DFT results

| Formula | Space group | Functional | Remark | Total-energy difference E − E_P212121 [meV atom⁻¹] |
|---|---|---|---|---|
| Ag2Se (silver selenide) | No. 62 | AM05 | doubtful: it includes the strain energy of another functional's geometry | 13.12 |